Computed values

Compound; Space group; Method; Calculated smallest direct gap [eV]
Hf1 Se1 Te1; #216; HSEsol; 0.209
Ag1 C1 N1 S1; #58; evGW0@r2SCAN; 3.997